Calculated properties

According to DFT-r2SCAN, Ca2Mg5Si8O22F2 (C2/m) has a r2SCAN gap without the coupling of 5.98 eV.
At the DFT-r2SCAN level, TlBeSbCl6 (P3) shows a r2SCAN gap without the coupling of 4.08 eV.
According to DFT-r2SCAN, MoSbOF9 (P2_1/c) has a r2SCAN gap without the coupling of 4.15 eV.
According to DFT-r2SCAN, ScInTeSe (R3m) has a r2SCAN gap without the coupling of 0.08 eV.